First-principles data

Within r²SCAN, the TbMnSi2 (061) surface (#63) is found to have a surface energy of 1.26 J/m2.
the double perovskite strontium yttrium niobate (001) surface was studied in r²SCAN, where its surface energy equals 1.15 J/m2.